ωB97M-V/SMD//B3LYP-D4 with no outer waters gives aqueous [Pd(CH3N5)(OH)(H2O)2]⁺ (square planar, singlet, ligand bound by 1 ring N, protonated at ring N; ligand, in any protonation state: 5-aminotetrazolate) a HOMO energy of -9.538 eV, a LUMO energy (may be a diffuse state) of -0.045 eV, a continuum solvation energy of -294.4 kJ/mol and a dipole moment (about the center of mass) of 2.52 D.

ωB97M-V/SMD//B3LYP-D4 with no outer waters predicts that [Sc(HO2)(OH)(H2O)4]+ (solvent: water) (distorted pentagonal bipyramidal, singlet, ligand bound by 1 O and 1 OH, protonated at coordinated O; ligand, in any protonation state: peroxide) has a HOMO energy of -10.192 eV, a LUMO energy (may be a diffuse state) of 0.431 eV, a continuum solvation energy of -449.7 kJ/mol and a dipole moment (about the center of mass) of 18.62 D.